LaIrO4 (P21/c) was studied in BLYP (remark: doubtful: it includes the strain energy of another functional's geometry), where its formation energy equals -2.0 eV per atom. Within r2SCAN+rVV10, GePTe3 (P21/m) is found to have a formation energy of 0.1 eV per atom. Within AM05, tetragonal Y3ScAl4 (P4/mmm, tetragonal) (remark: doubtful: it includes the strain energy of another functional's geometry) is found to have a formation energy of -0.4 eV per atom. monoclinic Ca2ScBiO6 (P2_1/c, monoclinic) was studied in GGA-PBEsol, where its formation energy equals -2.5 eV per atom. Within PET-OMat-S (machine-learned potential), tetragonal Zr6AuAg (I4/mmm, tetragonal) is found to have a formation energy of -0.2 eV per atom. LaCdInGaAl4 (P4mm) was studied in BEEF-vdW, where its formation energy equals -0.1 eV per atom. HfNb4MoN6 (R3) was studied in rSCAN (remark: doubtful: it includes the strain energy of another functional's geometry), where its formation energy equals -1.3 eV per atom. monoclinic ZnSeF (C2, monoclinic) was studied in r²SCAN, where its formation energy equals -1.5 eV per atom. Within r2SCAN+SOC, monoclinic Ag5BiTe6 (C2/m, monoclinic) (remark: doubtful: it includes the strain energy of another functional's geometry) is found to have a formation energy of 0.0 eV per atom. monoclinic ZnSnPBi (Cc, monoclinic) was studied in PET-MAD-S 1.6 (machine-learned potential), where its formation energy equals -0.1 eV per atom. rhombohedral La3Ir7Rh2 (R-3m, rhombohedral) was studied in r²SCAN, where its formation energy equals -0.6 eV per atom. Within rVV10, orthorhombic VSe5 (Cmcm, orthorhombic) is found to have a formation energy of -0.3 eV per atom. Within vdW-DF2, orthorhombic TiMoSi (Pnma, orthorhombic) (remark: doubtful: it includes the strain energy of another functional's geometry) is found to have a formation energy of -0.4 eV per atom. hexagonal Lu3Ni2PdPb3 (P-62m, hexagonal) was studied in HSE, where its formation energy equals -0.6 eV per atom. Within HSE, Sr2Cu3Al6 (P-62m) (remark: doubtful: it includes the strain energy of another functional's geometry) is found to have a formation energy of -0.2 eV per atom. monoclinic Ca6O5F (C2/m, monoclinic) was studied in HSE (remark: doubtful: it includes the strain energy of another functional's geometry), where its formation energy equals -2.9 eV per atom. rhombohedral Li2SrAg2P2 (R-3m, rhombohedral) was studied in HSE (remark: doubtful: it includes the strain energy of another functional's geometry), where its formation energy equals -0.7 eV per atom. PtCu2Al (F-43m) was studied in HSE (remark: doubtful: it includes the strain energy of another functional's geometry), where its formation energy equals -0.5 eV per atom. Within r²SCAN, monoclinic SrLaCuTe3 (P2_1/m, monoclinic) is found to have a formation energy of -1.5 eV per atom. Within LDA, orthorhombic MgGeSbAs (I2_12_12_1, orthorhombic) is found to have a formation energy of -0.1 eV per atom. Within PET-OMat-S (machine-learned potential), tetragonal WPtAu (P4/nmm, tetragonal) is found to have a formation energy of -0.1 eV per atom. hexagonal Zr3Pt2PdZn3 (P-62m, hexagonal) was studied in r2SCAN+SOC (remark: doubtful: it includes the strain energy of another functional's geometry), where its formation energy equals -0.8 eV per atom. Within GGA-PBEsol, rhombohedral Sc3Pt4In (R-3m, rhombohedral) is found to have a formation energy of -1.1 eV per atom. Within MACE-MPA-0 (machine-learned potential), orthorhombic Ca3Nb3Ir6Al2Zn (F222, orthorhombic) is found to have a formation energy of -0.6 eV per atom.